## Y4PoTe3 (space group Pm-3m)
rev-vdW-DF2 results
formation energy per atom: -1.25 eV/atom